Simulation summary

Task: estimate the r2SCAN meta-GGA result for TiMoRu2 [#123].
Answer: density of states within about 0.2 eV of the Fermi level 0.683 states/eV per atom and mean Fermi velocity 4.721 10⁵ m/s

Q: What does GGA-PBE give for Ga2NP [P3m1] (-3% biaxial strain in the (0001) plane)?
A: The density of states within about 0.2 eV of the Fermi level is 0.095 states/eV per atom, the energy relative to the unstrained cell is 21.55 meV/atom and the mean in-plane stress, positive in tension is -7.120 GPa.

Q: What does PBE+D3(BJ) give for In2AlN2As [Imm2]?
A: The density of states within about 0.2 eV of the Fermi level is 0.035 states/eV per atom.

Task: estimate the PBE+D3(BJ) result for ordered Ga2Se1.5Te1.5 [#10].
Answer: density of states within about 0.2 eV of the Fermi level 0.305 states/eV per atom

Q: What does GGA-PBEsol give for CdAlS2F [#123]?
A: The density of states within about 0.2 eV of the Fermi level is 0.172 states/eV per atom, the shear modulus (Hill average) is 45.32 GPa, the Young's modulus (Hill average) is 118.0 GPa, the elastic constant C11 is 166.4 GPa, the elastic constant C12 is 87.41 GPa and the elastic constant C13 is 36.46 GPa.

Q: What does GGA-PBEsol give for AuCd [#221] (lattice fixed to that of AuZn)?
A: The density of states within about 0.2 eV of the Fermi level is 0.219 states/eV per atom, the mean Fermi velocity is 15.58 10⁵ m/s, the elastic constant C11 is 291.3 GPa, the elastic constant C12 is 293.4 GPa and the elastic constant C44 is 127.0 GPa.

Q: What does DFT-LDA give for BaMn2SbBi [P3m1] (on the lattice of CaMn2SbBi)?
A: The density of states within about 0.2 eV of the Fermi level is 0.642 states/eV per atom and the largest spin moment on one atom is 3.018 μB.

Task: estimate the PW91 result for RuCoSi4 [#123].
Answer: density of states within about 0.2 eV of the Fermi level 0.449 states/eV per atom

Q: What does RPBE give for ordered CoGa0.5Al0.5 [#123] (+1% isotropic strain within the (110) plane)?
A: The density of states within about 0.2 eV of the Fermi level is 0.564 states/eV per atom, the mean Fermi velocity is 2.452 10⁵ m/s, the energy relative to the unstrained cell is 2.460 meV/atom and the mean in-plane stress, positive in tension is 3.172 GPa.

Task: estimate the rVV10 result for Ge2Au2Te5 [#164] (remark: doubtful).
Answer: density of states within about 0.2 eV of the Fermi level 0.433 states/eV per atom

Q: What does r2SCAN meta-GGA give for BaAl4 [#139] (at 8 GPa)?
A: The density of states within about 0.2 eV of the Fermi level is 0.225 states/eV per atom.

Task: estimate the r2SCAN meta-GGA result for ZrSi [Cmmm].
Answer: density of states within about 0.2 eV of the Fermi level 0.409 states/eV per atom